{"formula": "SnGeSiN4", "sg": "P21/m, no. 11", "xc": "GGA-PBE", "remark": "doubtful", "energy of formation [eV per atom]": -0.21}
{"formula": "Li4Ag2PbBi", "sg": "R3m, no. 160", "case": "indium at the lithium position (In_Li) (next to 4 Ag and 4 Li), substituted fraction x = 1/16", "xc": "GGA-PBE", "remark": "doubtful: it includes the strain energy of another functional's geometry", "substitution energy [eV]": 0.92}
{"formula": "wurtzite AlN", "xc": "HSE06@PBE", "calculated band gap [eV]": 5.38, "lab value": "band gap 6.3 eV (wurtzite, 298 K)"}
{"formula": "InAl2As3", "sg": "P3m1, no. 156", "case": "neutral indium vacancy (V_In), 24-atom host supercell", "xc": "DFT-LDA", "calculated widest gap near the Fermi level [eV]": 0.754, "calculated gap between filled and empty levels [eV]": 0.000}
{"formula": "GeSiO4", "sg": "Cmmm", "case": "Ag substituting for Si, 1 in 4", "xc": "B3LYP", "remark": "doubtful", "net spin moment of the cell [μB]": 0.000, "largest spin moment on one atom [μB]": 0.000}
{"formula": "SiSSe", "sg": "P3m1, no. 156", "case": "sheet, number of layers: 3", "xc": "r²SCAN+D3(BJ)", "remark": "doubtful", "electron affinity [eV]": 5.66}
{"formula": "Pd4GeSi3", "sg": "R3, no. 146", "xc": "r²SCAN", "density of states within about 0.4 eV of the Fermi level [states/eV per atom]": 0.342}
{"formula": "β-GaSe", "case": "sheet, number of layers: 2", "xc": "PBE+D3(BJ)", "mean distance to the nearest neighbour [Å]": 2.468, "height between the outermost atoms [Å]": 12.83, "mean spacing of the layers [Å]": 8.003}
{"formula": "Tl2O", "sg": "R-3m, no. 166", "case": "sheet, number of layers: 3", "xc": "DFT-LDA", "electron affinity [eV]": 4.32}
{"formula": "Fe3Co2Ni", "sg": "P4/mmm", "case": "(110) surface, 8.1 Å film", "xc": "GGA-PBEsol", "remark": "doubtful", "spin polarisation near the Fermi level [%]": -62.03}
{"formula": "W3Mo5N8", "sg": "P-6m2, no. 187", "xc": "AM05", "density of states within about 0.4 eV of the Fermi level [states/eV per atom]": 0.395}
{"formula": "HfTi3Si8", "sg": "C222, no. 21", "xc": "r²SCAN+SOC", "density of states within about 0.4 eV of the Fermi level [states/eV per atom]": 0.339}
{"formula": "Ti", "sg": "P6/mmm", "case": "(10-10) surface, 6.6 Å film", "xc": "SevenNet-l3i5 (machine-learned potential)", "surface energy [J/m²]": 1.73, "lab value": "Ti (phase not stated): mean surface energy 1.7 J/m² (high temperature, printed temperature unit doubtful)"}
{"formula": "Cs2PtCl5F", "sg": "I4mm, no. 107", "xc": "PET-MAD-S 1.6 (machine-learned potential)", "volume [Å³ per atom]": 29.5}
{"formula": "Sc2Ge2S5", "case": "sheet", "xc": "optB86b-vdW", "electron affinity [eV]": 5.11}
{"formula": "K2PtH4 (1 0 0) surface", "sg": "I4/mmm, no. 139", "case": "slab thickness = 14.2 Å", "xc": "GGA-PBEsol", "ionization potential [eV]": 4.97}
{"formula": "diamond-cubic Ge", "sg": "Fd-3m, no. 227", "case": "neutral lattice vacancy (V_Ge), 32 atoms per supercell, pure elements as reference", "xc": "GGA-PBE", "remark": "doubtful", "defect formation energy [eV]": 2.59, "lab value": "Ge (Fd-3m): vacancy formation energy 2 eV (from quenched-in acceptor attributed to vacancy, quenching)"}
{"formula": "Al4As3P", "sg": "P-43m, no. 215", "xc": "GFN1-xTB (tight binding)", "longitudinal speed of sound in a polycrystal [km/s]": 5.596, "transverse speed of sound in a polycrystal [km/s]": 2.948, "elastic Debye temperature [K]": 352.8}
{"formula": "InGaS2", "sg": "P63mc, no. 186", "xc": "rVV10", "bulk modulus [GPa]": 32}
{"formula": "HfN (10-10) surface", "sg": "P63/mmc, no. 194", "case": "slab thickness = 5.4 Å", "xc": "vdW-DF-C09", "density of states within about 0.2 eV of the Fermi level [states/eV per atom]": 0.294}
{"formula": "beta-Si3N4 (0001) surface", "sg": "P63/m, no. 176", "case": "slab thickness = 7.3 Å", "xc": "HSE06@PBE", "electron affinity [eV]": 3.41, "lab value": "Si3N4 (amorphous): electron affinity 2 eV"}
{"formula": "Mg3Zn5O8", "sg": "Amm2, no. 38", "xc": "DFT-LDA", "calculated widest gap near the Fermi level [eV]": 1.504, "calculated gap between filled and empty levels [eV]": 1.504}
{"formula": "cubic double perovskite Ba2YNbO6 (1 1 0) surface", "case": "slab thickness = 9.0 Å", "xc": "r²SCAN+rVV10", "electron affinity [eV]": 2.90}
{"formula": "Al5P3As2", "sg": "Imm2", "case": "(100) surface, 5.9 Å film", "xc": "GGA-PBEsol", "electron affinity [eV]": 5.22}
{"formula": "CdS", "case": "(11-20) film, thickness ~8 Å, Se replacing the outermost S atoms", "xc": "GGA-PBEsol", "mean distance to the nearest neighbour [Å]": 2.516, "height between the outermost atoms [Å]": 6.837, "distance from a replaced site to the nearest atom of the rest of the film [Å]": 2.556}
{"formula": "TiSi2", "sg": "C2/c, no. 15", "xc": "GGA-PBEsol", "lattice constant a [Å]": 3.520, "lattice constant b [Å]": 13.36, "lattice constant c [Å]": 3.563}
{"formula": "Pb3S2Se (0 0 1) surface", "sg": "Immm, no. 71", "case": "slab thickness = 12.7 Å", "xc": "GGA-PBEsol", "ionization potential [eV]": 4.47}
{"formula": "GaAl3O6", "sg": "R3, no. 146", "case": "neutral gallium on the aluminum site (Ga_Al) (site 2 of 3), 40 atoms per supercell, pure elements as reference", "xc": "LAK", "remark": "doubtful: it includes the strain energy of another functional's geometry", "defect formation energy [eV]": 3.05}
{"formula": "TaTiAl6", "sg": "P-6m2, no. 187", "case": "neutral aluminum vacancy (V_Al) (site 2 of 2), 24-atom host supercell", "xc": "GGA-PBEsol", "mean outward shift of the defect site's first shell of neighbours [Å]": -0.024, "largest shift of a host atom [Å]": 0.080}
{"formula": "AgO (0 0 1) surface", "sg": "I41/a, no. 88", "case": "slab thickness = 11.5 Å", "xc": "GGA-PBE", "remark": "doubtful: it includes the strain energy of another functional's geometry", "surface energy [J/m²]": 0.80}
{"formula": "TaMoSe4", "case": "sheet", "xc": "GGA-PBEsol", "remark": "doubtful", "density of states within about 0.4 eV of the Fermi level [states/eV per atom]": 0.522}
{"formula": "Ta3CN2", "sg": "Imm2, no. 44", "xc": "GGA-PBEsol", "lattice constant a [Å]": 2.961, "lattice constant b [Å]": 5.722, "lattice constant c [Å]": 15.37}